First-principles data

Crystal	Symmetry	System	Functional	Remark	Result
aqueous cleavage of the Si-O bond of Si(OH)3-OB(OH)2 (a cluster model of borosilicate glass) by HF2⁻ with NH4⁺	-	associative reaction path, 1 M etchant as a preformed complex, 3 added explicit waters	PBE0-D3(BJ)/SMD//B3LYP-D4	this method missed its lab check; the change with temperature is unreliable	log10 of the Eyring rate constant per bond (s⁻¹) at 80 °C and 1 M preassociated etchant 5.3
the gas-phase ion-pair formation e⁻ + WCl5(OH) → WCl5⁺ + OH⁻ + e⁻	-	-	CCSD(T)//ωB97X-D3(BJ)	not checked against measurements; some of this molecule's thresholds have a large triples correction	0 K thermochemical limit for the reaction 9.72 eV
gas-phase insertion reaction of SiHCl with SiH3N(CH3)2 giving CH3N(CH3)SiH2SiH2Cl	-	-	r2SCAN-D4//ωB97X-D3(BJ)	the same calculation in ωB97M-V missed its lab check on activation energies	298 K activation enthalpy for the singlet channel measured from the separated-reactant asymptote -58.2 kJ/mol
ZnO	-	In-N pair (In_Zn–N_O), charge +1, spin 1/2, about C1 symmetry, nucleus: Zn with 3 O at 1.93 to 1.96 Å and 1 N at 2.12 Å, 2.12 Å from the atom with the most spin	DD-PBE0 on HSE06 geometries	the isotropic part lacks core polarization	a_iso(⁶⁷Zn) -28.5 MHz; b(⁶⁷Zn) (hyperfine convention A∥ = a + 2b) 10.3 MHz
Ga on As's site near the interface of pseudomorphic In0.5Ga0.5As on InP(001)	-	1.0 Å into the In0.5Ga0.5As from interface 1, at a site bonded to 1 Ga + 3 In	TASK	one site in one model; not converged with the cell's size; the same calculation in HSE06 missed its lab check	0/-1 CTL relative to the In0.5Ga0.5As VBM 0.32 eV
TiSi2	Fddd	S on Si's site near Si on Ti's site, lattice parameters ordered a < b < c	PBEsol + defect scattering theory	not checked against measurements	orientationally averaged specific residual resistivity (dilute limit) 30.8 μΩ cm per at.%
amorphous Ga-Zn oxide (Ga:Zn = 5:1)	-	O atom (neighbours Ga at 1.85 Å (which has 4 O), Ga at 1.85 Å (4 O), Zn at 1.99 Å (5 O)), defect-free, quenched sample 6	r2SCAN ΔSCF	not checked against measurements; a learned potential made the glass	ΔE_B(O 1s) with respect to the pristine-film O average 0.00 eV
AA-stacked bilayer 1T-CdI2	-	registry given bottom first, anions in caps	rev-vdW-DF2 with spin-orbit coupling	not checked against measurements	valence band edge E_v at the zone centre relative to the vacuum above the top surface -6.058 eV; proportion of the valence-band-edge state localised in layer 1 from the bottom 50 %; proportion of the valence-band-edge state localised in layer 2 from the bottom 50 %; CBM at M vs. vacuum (top surface) -4.125 eV; fraction of the CBM probability density in layer 1 from the bottom 50 %; fraction of the CBM probability density in layer 2 from the bottom 50 %